Calculated properties

hybrid DFT (HSE06) run on WMn2Si [Cmmm] finished: B_0 = 299 GPa